Simulation summary

Si, Cl_i–C_Si complex, total spin moment of 1 μB in the 0 charge state and 0 μB in the -1 charge state, with a metastable structure in the 0 charge state | hybrid DFT (HSE06) (remark: it has rearranged away from the named sites) | ΔQ (0/-1): 3.38 amu^½ Å | largest single-atom relaxation between charge states 0 and -1: 0.51 angstrom
TiN (space group Fm-3m, #225), Os_N center, element-rich limits at μ_i = μ_i(pure element) or where a vacancy formation energy reaches zero, other compounds neglected | RPBE on r2SCAN geometries (remark: not checked against measurements) | solution energy of Os under Ti-rich conditions, relative to bulk Os: 6.53 eV | solution energy of Os under N-rich conditions, relative to bulk Os: 8.29 eV